r2SCAN+rVV10//rev-vdW-DF2 predicts that SiH4(ads) → SiH3(ads) + H(ads) on Ru(0001) at a Cl precoverage of 6.9 nm⁻² (simulation cell of 1.02 nm² in the surface plane) (remark: the same calculation in rev-vdW-DF2 missed its lab check on clean surfaces' barriers; any barrier to entering the layer is left out) has a transition-state level on the energy profile, with the gas-phase reactant as zero of -1.17 eV.
RPBE//rev-vdW-DF2 gives the conversion of surface-bound HCHO to surface-bound HCO and one H adatom on Ir(111) with acac preadsorbed at an areal density of 3.1 nm⁻² (1.61 nm² cell, acac: acetylacetonate) (remark: the layer has a lower arrangement that the search missed; the layer rearranges into a higher form than its reference, and a lower one may exist; the search may have missed a lower arrangement of the layer; any barrier to entering the layer is left out; the saddle is mainly another motion than the bond's breaking) a transition-state level on the energy profile, with the gas-phase reactant as zero of 0.38 eV.
RPBE//rev-vdW-DF2 predicts that the reaction AlH3(N(CH3)3)* → AlH2(N(CH3)3)* + H* on Mo(110) precovered with 10.7 F per nm² (1.12 nm² cell) (remark: the layer has a lower arrangement that the search missed; the layer rearranges into a higher form than its reference, and a lower one may exist) has a transition-state level on the energy profile, with the gas-phase reactant as zero of -2.11 eV and a coverage-induced shift of the transition-state energy from its clean-surface value, both relative to the gas phase of 0.40 eV.
optB88-vdW//rev-vdW-DF2 predicts that RhCl(CO)2(ads) → Rh(CO)2(ads) + Cl(ads) on Rh(211) at a H precoverage of 11.2 nm⁻² (simulation cell of 1.07 nm² in the surface plane) (remark: the same calculation in rev-vdW-DF2 missed its lab check on clean surfaces' barriers; the barrier may be too high, as the path starts above the reactants' lowest state; any barrier to entering the layer is left out) has a transition-state level on the energy profile, with the gas-phase reactant as zero of -3.19 eV.
RPBE//rev-vdW-DF2 gives the reaction Ni(dmap)2* → Ni(CH3N(CH3)CH2C(CH3)O)(dmap)* + H* on Al-terminated NiAl(100) (dmap: 1-dimethylamino-2-propoxide) (remark: the barrier may be too low, as DFT didn't follow the whole path) a transition-state level on the energy profile, with the gas-phase reactant as zero of -2.29 eV.